Computed values

non-crystalline AlN, reaction Al-N + H2S → Al-SH + H-N of one molecule with one Al-N bond, at one 1.84 Å bond picked for a low transition state, with the attacked Al bonded to 4 N, and the leaving N to 4 Al at angles of 87°, 119° and 125° to the bond, before the molecule comes | r2SCAN+rVV10 (remark: a learned potential made the glass) | Bader charge of the attacked Al 2.40 e | Bader charge of the leaving N -2.40 e